DFT results

ωB97M-V/SMD//B3LYP-D4 gives the Ge(SiH$_3$)$_2$(OH)-GeH$_3$/OH⁻ etch reaction (SiGe cluster model, Ge-Ge bond breaking, aqueous) (1 M etchant, 3 more waters treated explicitly, associative channel) (remark: this method missed its lab check) an electronic energy of the reactant complex relative to the isolated reactants of -54.4 kJ mol⁻¹, a relative electronic energy of TS1 (Ge–O formation and H transfer, separated reactants set to zero) of -28.3 kJ mol⁻¹, an electronic energy of INT1 (adduct) relative to the isolated reactants of -38.9 kJ mol⁻¹, a relative electronic energy of TS2 (Ge–Ge scission, separated reactants = 0) of 26.8 kJ mol⁻¹, an electronic energy of IM2 (bond cleaved, new group attached to the centre) with respect to the isolated reactants of -11.3 kJ mol⁻¹ and an electronic energy of TS3 (H transfer) relative to the separated reactants of 33.7 kJ mol⁻¹.
HSE06 + one-dimensional multiphonon theory gives Pd on Si's site in 4H-SiC (P63mc) (on the hexagonal site of Si, net spin 1 μB at charge +1 and 2 μB at charge 0) (remark: from an extrapolated curve; other routes probably dominate; such values missed their lab check badly, and real capture can be far faster) a hole capture cross section by direct multiphonon emission at 300 K for the defect in charge state 0 of 1.3e-17 cm², a hole capture cross section by direct multiphonon emission at 150 K for the defect in charge state 0 of 1.2e-17 cm², a hole capture cross section by direct multiphonon emission at 450 K for the defect in charge state 0 of 2e-17 cm², a hole trapping coefficient at 300 K via direct multiphonon emission, trap charge state 0 prior to capture of 1.2e-10 cm³/s and a local Arrhenius activation energy of the cross-section for capturing a hole at charge 0, near 300 K of 0.02 eV.
r2SCAN gives an In atom (bonded to 6 O at 2.05 to 2.34 Å) in glassy InGaZnO$_4$ (defect-free, melt-quenched sample 5) (remark: such values missed their lab check, which had only other elements; a learned potential made the glass; the sign means little, as η is near 1) a ¹¹⁵In C_Q of -268 MHz and a quadrupolar asymmetry parameter η$_Q$ of 0.99.
r²SCAN+rVV10 predicts that wurtzite ZnO with Mn on 8.33% of the cation sites (stress-free, one quasi-random Zn44Mn4O48 cell) (remark: not checked against measurements) has a unit-cell parameter a of 3.236 Å and a c-axis length of 5.211 Å.